DFT results

Within PBEsol ΔSCF on r2SCAN+rVV10 geometries, an N atom (bonded to 2 C and Hf, and to Al of the surface) of intact adsorbed Hf(NMe2)4 on AlN(10-10), with one F on each top Al and one H on each top N (coverage 1.08 per nm²) (remark: not checked against measurements) is found to have a N 1s BE shift from N attached to 2 C and one Hf in TDMAHf vapor of 1.02 eV. A Zn atom (bonded to 5 O; 3.33 Å from the defect) at an O vacancy (charge +2; the missing O was bonded to 1 In, 1 Ga and 2 Zn; nearest metals Zn at 2.1 Å, Zn at 2.3 Å, In at 2.4 Å, Ga at 2.4 Å and Zn at 3.3 Å) in amorphous indium gallium zinc oxide with an atomic ratio of In:Ga:Zn = 2:1:3 was studied in HSE06 on r2SCAN geometries (remark: such values missed their lab check; a learned potential made the glass), where its ⁶⁷Zn C_Q equals -19.9 MHz. An open step edge running parallel to [112̄] on Ti-terminated (111) terraces of cubic titanium(III) nitride (TiN) (Fm3̄m) (unreconstructed, one layer high, from the vicinal (243) surface with terraces 8.9 Å wide, second lowest-energy edge termination in PBEsol at midway chemical potentials, whose least coordinated atom is Ti with 2 neighbours, stoichiometric) was studied in LDA on rescaled PBEsol geometries (remark: the same calculation in r2SCAN+rVV10 missed its lab check; the unreconstructed terrace may be unstable against steps), where its step formation energy E_step per unit cell along the step equals 769 meV and its step energy per unit length equals 150.1 meV/Å. Within PBEsol on HSE06 geometries, arsenic on the nitrogen site next to calcium on the gallium site (As_N–Ca_Ga) in wurtzite gallium mononitride (charge 0, spin 1/2, about C3v symmetry, nucleus: N with 3 Ga at 1.88 to 1.91 Å and 1 Ca at 2.19 Å, 3.52 Å from the atom with the most spin, mean of 3 alike) is found to have an isotropic ¹⁴N hfcc of 1.17 MHz, a ¹⁴N dipolar HFCC A_dip (A∥ = A_iso + 2A_dip) of 1.59 MHz, a ¹⁴N nuclear quadrupole coupling constant of -2.81 MHz and a site spin magnetisation (Voronoi-cell integration) of 0.031 electrons. Within DFT (PBEsol), the band of the symmetric Si-C stretch of CH3 bonded to Si (mixed with the symmetric Si-O stretch of O bonded to two Si; the higher in wavenumber of 2 such; one mode per cell) at the reacting site after the step O-H* + SiMe3(NMe2) → O-SiMe3* + HNMe2 on Si₀.₅Ge₀.₅(100) in which the dimer Si carries OH and the dimer Ge carries H, alternating sides along the row (1.2 nm² cell) (remark: not checked against measurements; one random arrangement of the alloy; the product may have lower forms) is found to have a per-cell infrared absorption intensity for light polarized normal to the surface of 0.4 km/mol. An O atom (bonded to 2 Ga and 1 Zn at 1.87 to 1.99 Å) (the lower in coupling of 2 such) in a-GaZnO (Ga:Zn = 5:1) (defect-free, quenched sample 7) was studied in DFT (r2SCAN) (remark: such values missed their lab check; a learned potential made the glass), where its oxygen-17 quadrupolar coupling C_Q equals -3.98 MHz and its asymmetry parameter η of the electric field gradient tensor equals 0.65. Within DFT (r2SCAN), P trapped at a vacancy of Rh in RhAl (Pm-3m) (P next to 8 Al and 6 Rh) is found to have a smallest ħω of the three localized P modes in a rigid host lattice of 24 meV, an intermediate ħω of the three localized P modes in a rigid host lattice of 24 meV and a highest P vibrational frequency ħω in the rigid-lattice approximation of 24 meV. the dissociation of adsorbed HCOOH into adsorbed CHOH and O on Ir(111) at an EtCp precoverage of 1.9 nm⁻² (1.61 nm² cell) was studied in harmonic transition-state theory on optB88-vdW//rev-vdW-DF2 (remark: the same calculation in rev-vdW-DF2 missed its lab check on clean surfaces' barriers), where its 200 °C forward rate constant, log10(k/s⁻¹) equals 1.5, its 300 °C forward rate constant, log10(k/s⁻¹) equals 3.0, its 400 °C forward rate constant, log10(k/s⁻¹) equals 4.1 and its base-10 logarithm of the per-site reverse rate constant in s⁻¹ at 300 °C and unit coverages equals 6.8. Within r2SCAN+rVV10//rev-vdW-DF2, an adlayer of cod on Al/Cu-terminated θ-CuAl2(101) (1.41 nm² cell, cod: 1,5-cyclooctadiene) (remark: not checked against measurements) is found to have an average binding energy per adsorbate at 0.7 per nm², with negative meaning bound of -0.77 eV, an average binding energy per adsorbate at 1.4 per nm², with negative meaning bound of -0.75 eV, an average binding energy per adsorbate at 2.1 per nm², with negative meaning bound of -0.82 eV, an average binding energy per adsorbate at 2.8 per nm², with negative meaning bound of -0.74 eV and an average binding energy per adsorbate at 3.6 per nm², with negative meaning bound of -0.58 eV. the decomposition of SiH₃CH₃* to CH₃* + SiH₃* on Si-terminated TaSi₂(101̄2) with an overlayer of 11.8 Si atoms nm⁻² (1.53 nm² cell) was studied in harmonic transition-state theory on r2SCAN+rVV10//rev-vdW-DF2 (remark: the same calculation in rev-vdW-DF2 missed its lab check on clean surfaces' barriers), where its 200 °C forward rate constant, log10(k/s⁻¹) equals -4.7, its 300 °C forward rate constant, log10(k/s⁻¹) equals -1.9, its 400 °C forward rate constant, log10(k/s⁻¹) equals 0.1, its base-10 logarithm of the per-site reverse rate constant in s⁻¹ at 300 °C and unit coverages equals -13.7 and its reactive sticking coefficient at 300 °C (log10) equals -13.7. An O atom (neighbours Ga at 1.82 Å (which has 4 O), In at 2.15 Å (4 O), Zn at 2.16 Å (5 O), Zn at 2.28 Å (4 O); 2.67 Å from the defect) at an O vacancy with one H 2.8 Å away (charge 0; as H on metal; the missing O was bonded to 1 In, 1 Ga and 2 Zn; the metals nearest to the vacant site are Ga at 2.0 Å, In at 2.0 Å, Zn at 2.2 Å, Zn at 2.5 Å and In at 3.6 Å) in amorphous indium gallium zinc oxide with an atomic ratio of In:Ga:Zn = 3:2:1 was studied in LAK on r2SCAN geometries (remark: not checked against measurements; a learned potential made the glass; it may ionize in a larger cell; this form is never the stable one in HSE06), where its ¹⁷O isotropic hfcc equals -36.6 MHz, its ¹⁷O HFC tensor principal value of least magnitude equals -29.1 MHz, its principal ¹⁷O HFCC (middle in magnitude) equals -29.6 MHz and its largest-magnitude ¹⁷O A-tensor principal component equals -51.1 MHz. Zirconium atoms randomly occupying scandium lattice sites in cubic scandium trialuminide (Al₃Sc) (Pm3̄m) (12.0 per 100 lattice sites, or 48% of the Sc sites) was studied in DFT (PBEsol), where its closest Zr···Zr contact equals 4.06 angstrom, its d_min(Zr–Sc) equals 4.06 angstrom, its d_min(Zr–Al) equals 2.87 angstrom, its closest Sc···Sc contact equals 4.07 angstrom, its d_min(Sc–Al) equals 2.86 angstrom and its closest Al···Al contact equals 2.85 angstrom.